formula; space group; system; method; remark; result
the transition state of the gas-phase oxidative addition NiCl2 + N2H4 → Ni(NH2)2Cl2; -; singlet path; ωB97X-V; spin-contaminated; "magnitude of the imaginary vibrational frequency 367 cm⁻¹; Hirshfeld partial charge summed over the first reactant's atoms -0.32 e; absolute value of the total spin population summed over the first reactant's atoms 0.01"
ZB GaAs; -; As_Ga-Te_As pair, in its lowest form at each charge; HSE06; a charge isn't stable at this strain; "change in defect formation energy at +1.5% volumetric strain under hydrostatic deformation, charge state 0 -122 meV; ΔEf at +2% biaxial strain in the (001) plane, lowest-energy defect orientation, q = 0 -222 meV; E_form(ε = +1%) − E_form(ε = 0), uniaxial σ ∥ [110], q = 0, lowest-energy orientation -52 meV"
SnF4(001) slab; -; ligand transfer F* + Ga(CH3)3 → CH3* + GaF(CH3)2, which hands CH3 to a top Sn atom (originally bonded to 6 F), 1.65 nm² cell; rev-vdW-DF2//r²SCAN+rVV10; "not checked against measurements; its electronic state is in doubt"; E_ads of the reactant prior to reaction (more negative = stronger binding) -0.45 eV
Ru replacing Si at the Σ11 (113)[1-10] STGB in fluorite-structure NiSi2; -; one solute atom per 0.72 nm²; r2SCAN; "not checked against measurements; the cut leaves faces that lie above the crystal's plain ones"; "ΔW_sep per solute atom (Rice-Wang), solute at the most stable site of either fracture surface, negative for embrittlement 1.02 eV; change in work of separation per unit area (solute at its most stable site on either fracture surface) 0.23 J/m^2; free-surface segregation energy ΔE_seg^FS in NiSi2, relative to the solute on a substitutional bulk site, for the most stable site on either fracture surface (negative = segregation favored) 0.21 eV"
Al7BN8; Cm; Ca on B's site, an ordered alloy, with the pure elements as reservoirs; rev-vdW-DF2 with HSE06 band edges; "not converged with the cell's size; not checked against measurements"; "formation energy with the Fermi level at midgap -0.62 eV; energetically most favorable charge state, Fermi level halfway between VBM and CBM -1 e"
In-Zn-O in the amorphous phase (In:Zn at. ratio 1:5); -; "Zn atom (bonded to 4 O; 3.70 Å from the defect) at an O vacancy holding one H (charge -1; as H on metal; the missing O was bonded to 2 In and 2 Zn; nearest metals Zn at 1.8 Å, Zn at 2.0 Å, In at 2.3 Å, In at 2.7 Å and Zn at 3.4 Å)"; LAK on r²SCAN geometries; "such values missed their lab check; a learned potential made the glass; it may ionize in a larger cell; metals trap two of the electrons, and in HSE06 such forms are almost never as stable as charge +1; the sign means little, as η is near 1"; ⁶⁷Zn NMR quadrupolar coupling parameter C_Q -20.5 MHz
Zn(C2H5)2Cl(ads) on W(110); -; -; rev-vdW-DF2; "a bond is so stretched that an adsorbate may be little more than its pieces; some starts fell apart, so it may be short-lived"; "closest C(ads)–W(surf) contact 2.25 Å; closest Cl(ads)–W(surf) contact 2.57 Å; r(Zn–C) within the adsorbate 1.95 Å; length of the C–C bond in the adsorbed state 1.53 Å; r(Zn–Cl) within the adsorbate 2.27 Å"
reaction Ru(EtCp)2* → Ru(EtCp)* + (EtCp)* on Al-terminated RuAl(100) precovered with 4.3 C2H5 per nm²; -; 1.61 nm² cell; harmonic transition-state theory on rev-vdW-DF2; "this method missed its lab check on clean surfaces' barriers; the saddle has no imaginary mode on a rigid slab; DFT didn't follow the whole path; may be too fast, as any rise to the separated fragments isn't counted"; "log10 of the rate constant of the forward reaction in s⁻¹ at 200 °C -15.2; log10 of the rate constant of the forward reaction in s⁻¹ at 300 °C -10.3; log10 of the rate constant of the forward reaction in s⁻¹ at 400 °C -6.9; log10 of the reactive sticking probability at 300 °C, assuming no blocking by the layer -23.6"
Ga-Zn-O in the amorphous phase (Ga:Zn at. ratio 1:1); -; "Zn atom (neighbours O at 1.95, 1.97, 2.00 and 2.04 Å; nearest metal Ga at 3.04 Å; 2.01 Å from the defect) at an O vacancy (charge +2; the missing O was bonded to 2 Ga and 1 Zn; nearest metals Ga at 1.6 Å, Ga at 2.0 Å, Zn at 2.0 Å, Zn at 3.0 Å and Zn at 3.4 Å)"; r2SCAN; "not checked against measurements; a learned potential made the glass; includes a lasting rearrangement of the glass; without the cell's charged background, about 0.2 eV higher per unit of positive charge; with the core hole its sign may differ"; "Zn 1s binding energy shift in the initial-state approximation, relative to the Zn mean in the pristine film -0.16 eV; initial-state zinc 1s core-electron binding energy minus that of the same atom without the defect -0.35 eV"
C-type Y2O3; -; N_O-V_O pair, charge 0, spin 1/2, about C1 symmetry, nucleus: Y with 4 O at 2.20 to 2.34 Å and 1 N at 2.25 Å, 4.25 Å from the atom with the most spin; r²SCAN on HSE06 geometries; "hardly checked against measurements for such a metal; the orbital term is left out, and may be large; the isotropic part lacks core polarization"; "⁸⁹Y isotropic hyperfine coupling constant -38.7 MHz; ⁸⁹Y uniaxial hyperfine constant (A∥ − a_iso)/2 -3.87 MHz"
bare hex-La2O3(0001); -; ordered monolayer of the phosphonic acid C10H6F17O3P (R-PO(OH)2 → RPO3H* + H*, R = 1H,1H,2H,2H-perfluorodecyl, H* on a surface anion), 2.99 molecules per nm², 2 per cell; BEEF-vdW on rev-vdW-DF2 geometries; "not checked against measurements; protons moved, so the layer isn't quite the equation's product; includes a rearrangement of the surface"; grafting energy per molecule from the vapour onto the ungrafted surface (favourable when negative) -3.95 eV
Zn2SnO4 (P4122) with Ti at 1.5×10²¹ cm⁻³ on 6.25% of Zn sites; -; periodic array of neutral dopants, site beside 6 O, at the undoped r2SCAN lattice, site symmetry 2, no spin-orbit coupling; r2SCAN; not checked against measurements; theoretical EC − EV of the undoped host 2.006 eV
cubic InP; F-43m, cubic; P_In-P_In pair, charge +1, spin 1/2, about C1 symmetry, nucleus: In with 4 P at 2.54 to 2.61 Å, 6.35 Å from the atom with the most spin; DD-PBE0 on HSE06 geometries; "this charge is never the stable one; the isotropic part lacks core polarization"; "isotropic hyperfine coupling constant a_iso for ¹¹⁵In 111 MHz; b(¹¹⁵In) (A∥ = a + 2b) 5.48 MHz"
a-InGaZnO4 (low density, 5.53 g/cc); -; "O atom (bonded to 4 In; 3.55 Å from the defect) at interstitial H (charge +1; as a hydroxyl; nearest metals Ga at 2.3 Å, Zn at 2.3 Å, Zn at 2.7 Å, Ga at 2.8 Å and In at 3.0 Å)"; r2SCAN; "such values missed their lab check; a learned potential made the glass; the sign means little, as η is near 1"; "¹⁷O quadrupolar coupling constant C_Q 1.97 MHz; EFG asymmetry parameter η 0.99"
bare tetragonal SrTiO3(001), SrO-ended; -; ordered monolayer of the carboxylic acid C13H26O2 (R-COOH → RCOO* + H*, R = dodecyl, H* on a surface anion), 4.95 molecules per nm², 3 per cell; BEEF-vdW on rev-vdW-DF2 geometries; "this kind of calculation missed its lab check; such changes were mostly too negative; includes a rearrangement of the surface"; work function change upon coating (vacuum level shift, no band bending) 2.14 eV
Al_1 on Rh(100); -; -; r²SCAN+rVV10; "this method missed its lab check on barriers; the program warned about an electronic state"; "hopping barrier along the easiest diffusion direction 1.031 eV; Ea (exchange mechanism, adatom with surface atom) 1.315 eV"